Q: What does r2SCAN-D4//ωB97X-D3(BJ) give for gaseous ZrCl(OMe)3 (name: chlorotrimethoxozirconium) (remark: not checked against measurements)?
A: The vertical ionization energy is 9.18 eV and the AIE is 9.14 eV.

Task: estimate the HSE06-D3(BJ)//r2SCAN+rVV10 result for H2 adsorbed on a full inhibitor layer of aniline (bound by aniline + OH* → C6H6N* + H2O; 3.9 per nm²) on amorphous Ta2O5 with 4.7 OH per nm² (1.27 nm² cell) (remark: r2SCAN+rVV10 missed its lab check on layers' densities and losses; one patch of a glass that a learned potential made; the slab has a lower form).
Answer: energy change on adsorption of the intact molecule (negative if bound) -0.08 eV

Q: What does DD-PBE0 give for Cl on O's site in amorphous In-Ga-Zn oxide (In:Ga:Zn = 2:3:1) (at an O site originally bonded to Ga at 1.87 Å, Ga at 2.04 Å, In at 2.26 Å, In at 2.41 Å) (remark: a learned potential made the glass; not checked against measurements; one site in one model; may include the glass's own relaxation)?
A: The transition level (-/+) below E_c is -0.40 eV.

Q: What does ωB97M-V/C-PCM//B3LYP-D4 give for the aqueous cleavage of the Si-O bond of Si(OH)3-OGa(OH)2(H2O) (a cluster model of a silicate of Ga) by acid hydrolysis with H3O⁺ (3 further explicit waters, etchant at 1 mol/L, associative path) (remark: this method missed its lab check; includes the metal's uptake of water; the metal may hold too few waters; forms with a further bridge, which can be much lower, were left out)?
A: The ΔG of the reactant complex vs. separated reactants (25 °C) is -13.7 kJ mol⁻¹, the G(first intermediate, adduct) − G(separated reactants) at 25 °C is 47.8 kJ mol⁻¹, the TS2 free energy referenced to the free reactants (H-transfer step, T = 25 °C) is 48.5 kJ mol⁻¹, the ΔG(separated reactants → adduct Int2) at 25 °C is 40.3 kJ mol⁻¹, the ΔG(separated reactants → Si-O cleavage TS3) at 25 °C is 41.5 kJ mol⁻¹ and the ΔG_PC relative to isolated reactants (T = 25 °C) is 12.2 kJ mol⁻¹.

Task: estimate the CCSD(T)//ωB97X-D3(BJ) result for gaseous TiCpMe (name: (cyclopentadienyl)(methyl)titanium) (remark: not checked against measurements; a ground state's spin is unsure; more diffuse functions might bind the anion more).
Answer: adiabatic electron affinity E_ea 0.25 eV and vertical electron detachment energy of the anion 0.24 eV

Task: estimate the harmonic transition-state theory on RPBE//rev-vdW-DF2 result for the reaction SiCl3OC(CH3)(CHC(CH3)(O))* → SiCl2OC(CH3)(CHC(CH3)(O))* + Cl* on Si-terminated MnP-type RhSi(011) (axes b < a < c).
Answer: log10 k_b (s⁻¹ per site, unit coverages) at 300 °C -5.5 and log10 of the fraction of gas-phase collisions with the surface that lead to reaction at 300 °C -13.1

Task: estimate the LAK result for AlB2-type tantalum diboride (at the r2SCAN equilibrium geometry).
Answer: Fermi velocity averaged over the Fermi surface 10.3 ×10⁵ m/s

Task: estimate the PBEsol ΔSCF on r2SCAN+rVV10 geometries result for a Ru atom (bonded to 10 C) of intact adsorbed RuCp2 on Ru(0001)-p(2×2)-O (θ = 1/4, hcp sites) (adsorbate coverage of 0.99 per nm²) (remark: its lab check passed, but had no case like this; less sure for a transition metal in a compound).
Answer: Ru 3d5/2 BE (vs. E_F, one-point calibration to experiment) 280.10 eV and ΔE_B(Ru 3d5/2) relative to the substrate line 0.10 eV

Task: estimate the r2SCAN meta-GGA result for the (C(O)–V(O)) defect complex in α-aluminium oxide (q = 0) (remark: such values missed their lab check).
Answer: initial-state shift in O 1s core-electron binding energy (ΔCEBE) from its perfect-crystal value, for a single atom 2.4 Å from the defect center -0.77 eV, initial-state O 1s BE shift vs. pristine bulk (one atom at 2.5 Å from the defect center, lower-valued of 2 distinct environments there) -0.51 eV, initial-state ΔE_B(O 1s) w.r.t. perfect crystal (one atom at r = 2.5 Å from defect center, higher-valued of 2 site types at this r) -0.19 eV, initial-state shift in O 1s core-electron binding energy (ΔCEBE) from its perfect-crystal value, for a single atom 2.7 Å from the defect center -0.14 eV, initial-state shift in O 1s core-electron binding energy (ΔCEBE) from its perfect-crystal value, for a single atom 2.9 Å from the defect center 0.49 eV and initial-state shift in O 1s core-electron binding energy (ΔCEBE) from its perfect-crystal value, for a single atom 3.0 Å from the defect center 0.21 eV

Q: What does DFT (PBEsol) give for wurtzite AlN alloyed with Lu at 33.3% of the cation sites ((0001)-oriented film at -1% biaxial strain, single Al32Lu16N48 special quasirandom structure) (remark: not checked against measurements)?
A: The static k value perpendicular to the c-axis at fixed strain is 9.72 and the ε_33^S (static) is 12.27.

Task: estimate the r2SCAN meta-GGA result for an O atom (neighbours Ga at 1.84 Å (which has 4 O), Zn at 1.91 Å (4 O), Zn at 1.97 Å (5 O), In at 2.63 Å (4 O); H at 2.05 Å; 2.05 Å from the defect) at an O vacancy holding one H (charge -1; as H on metal; the missing O was bonded to 1 In, 2 Ga and 1 Zn; nearest metals Zn at 1.6 Å, In at 2.0 Å, Ga at 2.3 Å, In at 3.2 Å and Ga at 3.4 Å) in a-InGaZnO4 at a low density of 5.24 g/cm³ (remark: such values missed their lab check; a learned potential made the glass; it may ionize in a larger cell; metals trap two of the electrons, and in HSE06 such forms are almost never as stable as charge +1; the sign means little, as η is near 1).
Answer: C_Q(¹⁷O) 2.98 MHz and quadrupolar asymmetry 0.89

Task: estimate the scalar-relativistic r2SCAN result for the selenium–yttrium neutral-atom pair in isolation (lowest-lying electronic state obtained).
Answer: energy difference ΔE between the second-lowest and lowest electronic configurations found at a separation of 0.35 Å 0.94 eV, energy difference ΔE between the second-lowest and lowest electronic configurations found at a separation of 0.4 Å 0.97 eV, energy difference ΔE between the second-lowest and lowest electronic configurations found at a separation of 0.45 Å 0.42 eV, energy difference ΔE between the second-lowest and lowest electronic configurations found at a separation of 0.9 Å 0.61 eV, energy difference ΔE between the second-lowest and lowest electronic configurations found at a separation of 1 Å 0.24 eV and energy difference ΔE between the second-lowest and lowest electronic configurations found at a separation of 1.3 Å 0.29 eV